Calculated properties

| crystal | symmetry | case | measured | theory | remark | magnetization M [μB/atom] |
|---|---|---|---|---|---|---|
| MnNi3 | - | thin (111)-oriented layer, about 8 Å thick | - | GGA-PBE | - | 1.29 |
| Co2Pd(100) slab | Immm | 5.2 Å film | - | vdW-DF | - | 1.33 |
| NiAs-type CrSb | P63/mmc | (11-20) surface, 8.0 Å film | - | LDA | - | 1.51 |
| Fe2CoNi(110) slab | Pmmm | 6.2 Å film | - | GGA-PBE | - | 1.99 |
| FeNiCl4 | C2/m | - | - | LDA | - | 1.00 |
| MnP2GeSe6 | C2 | sheet, 1 layer | - | rev-vdW-DF2 | - | 0.50 |
| Ni2O3(0001) slab | R-3c | 4.4 Å film | - | GGA-PBE | - | 0.40 |
| SrBaRhO4 | I4mm | - | - | HSE06 | doubtful | 0.14 |
| Cu3O4 | Fd-3m | - | - | GGA-PBE | - | 0.33 |
| L12 AlFe3(111) slab | Pm-3m | 10.4 Å film | - | GGA-PBE | - | 1.65 |
| FeNi2(001) slab | P2/m | 18.1 Å film | - | optB88-vdW | - | 1.32 |
| TiBiFeRuO6 | R3 | - | - | GGA-PBEsol | - | 0.50 |
| MnZnS2 | - | thin (110)-oriented layer, about 7 Å thick ({100} on the underlying cubic axes), with Sn for the outermost Mn | - | GGA-PBE | - | 0.38 |
| EuCd2As2(0001) slab | P-3m1 | 21.8 Å film | - | GGA-PBEsol | - | 1.39 |
| Fe2Ni | - | thin (10-10)-oriented layer, about 10 Å thick ({211} on the underlying cubic axes), with Ru for the outermost Fe | - | LDA | - | 1.18 |
| LaMn2Ge2 | I4/mmm | - | saturation moment per atom = 0.6 μB (ThCr2Si2 type, powder, 4.2 K, at 20 kOe, Faraday method) | LDA | - | 0.76 |